formula, space group, theory, remark, result
SnSiGe2, I-42d, GFN1-xTB (tight binding), without LO-TO splitting, highest-frequency Γ mode without LO–TO splitting 355 cm^-1
Mg2Cd3Sn3O8, C2, GGA-PBEsol, -, effective mass of electrons 1.07 m₀